Computed values

When P42/mnm RuO2(101) on Pnma IrSi(011) is calculated with r2SCAN+rVV10, the work of separation is 2.21 J/m², the shortest interfacial contact distance is 1.64 Å and the contact potential difference Φ(RuO2) − Φ(IrSi) is 0.35 eV.
We ran r2SCAN+rVV10 on a film of tetragonal WSi2(101) on half-Heusler TaRuSb(110) and found that its shortest interfacial contact distance is 2.31 Å and its interfacial dipole is 1.15 eV.
We ran DFT (r2SCAN) on a crystalline Ta3HfC4/a-ZrO2 gate stack, with 7 interfacial O atoms per nm² (remark: a learned potential made the glass; this method failed its lab check) and found that its effective work function is 3.663 eV.
We ran r2SCAN+rVV10 on a film of C49 ZrSi2(021) on orthorhombic RuSb2(010) (remark: this method failed a lab check: work of separation) and found that its work of separation is 1.56 J/m².
When the a-Hf0.9Be0.1O1.9–4H-SiC interface is calculated with DFT (r2SCAN) (remark: a learned potential made the glass), the mass density of the insulator is 8.677 g cm⁻³ and the optical dielectric constant of the insulator is 4.066.
We ran r2SCAN+rVV10 on Pnma BaCu2S2(101) on R-3m NaYS2(0001) and found that its work of separation is 0.80 J/m², its shortest interfacial contact distance is 2.59 Å and its interfacial dipole is 3.38 eV.
We ran hybrid DFT (HSE06) on the cubic CuCl(110)/cubic Si(110) heterojunction (remark: this method missed its lab check) and found that its valence band offset (CuCl relative to Si) is -0.35 eV and its conduction band offset (CuCl relative to Si) is 0.88 eV.
We ran r2SCAN+rVV10 on a film of InSe(0001) [P63/mmc] on zircon-type YVO4(100) and found that its work of separation is 0.28 J/m², its shortest interfacial contact distance is 3.07 Å and its interfacial dipole is 0.07 eV.
When the Be5Au/Si(001) interface is calculated with r2SCAN with HSE06 band edges (remark: this method failed its lab check), the Schottky barrier Φ_n is 0.54 eV and the Schottky barrier Φ_p is 0.58 eV.
When the ZrSiTe/1L-MoSi2N4 junction is calculated with r2SCAN+rVV10, the unrelaxed W_sep is 0.283 J/m², the monolayer–substrate separation is 3.545 Å, the work function Φ of the contact is 4.862 eV and the vacuum level change (sheet-covered minus bare surface) is -0.135 eV.
When the cubic ZnS(110)/orthorhombic Sr2Si(100) heterojunction is calculated with r2SCAN+rVV10 with HSE06 band edges, the valence band offset (ZnS relative to Sr2Si) is -2.00 eV and the conduction band offset (ZnS relative to Sr2Si) is 0.61 eV.
We ran r2SCAN with hybrid band edges on the a-Nd2Zr2O7–4H-SiC interface (remark: a learned potential made the glass; this method failed a lab check: barrier for electrons; 4f levels left out) and found that its conduction band offset (barrier for electrons) is 0.324 eV.
We ran r2SCAN+rVV10 on a film of tetragonal NbAs(103) on bixbyite Gd2O3(110) (remark: this method failed a lab check: work of separation) and found that its work of separation is 1.23 J/m².
We ran r2SCAN with HSE06 band edges on the LaGe/H-terminated diamond(110) interface (remark: this method failed its lab check) and found that its Schottky barrier Φ_n is 3.39 eV and its Schottky barrier Φ_p is 1.90 eV.
When a film of cubic BaTe(100) on trigonal Sm2O2S(0001) is calculated with r2SCAN+rVV10, the work of separation is 0.51 J/m², the shortest interfacial contact distance is 2.76 Å and the interfacial dipole is 0.09 eV.
When the cubic MgSe(100)/rhombohedral NaRhO2(10-14) heterojunction is calculated with r2SCAN+rVV10 with HSE06 band edges, the valence band offset (MgSe relative to NaRhO2) is -0.10 eV and the conduction band offset (MgSe relative to NaRhO2) is -0.81 eV.